Computed values

Within DFT-r2SCAN, Sb$_{Se}$ in tetragonal PtSe (space group P4$_{2}$/mmc) (substituted fraction x = 1/16) is found to have a unit cell dimension a of 3.674 angstrom, a c lattice constant of 6.493 angstrom, an average distance from the dopant site to its 4 nearest neighbors of 2.533 angstrom and a change in cell volume per atom of 1.238 %.
Within DFT-PBE, orthorhombic BaScGeSi (space group Amm2) is found to have a unit cell dimension a of 3.868 angstrom, a b of 4.258 angstrom, a c lattice constant of 13.18 angstrom, a mass density of 4.329 g/cc, an average nearest-neighbor distance ⟨d$_{NN}$⟩ of 2.796 angstrom and a shortest interatomic distance of 2.541 angstrom.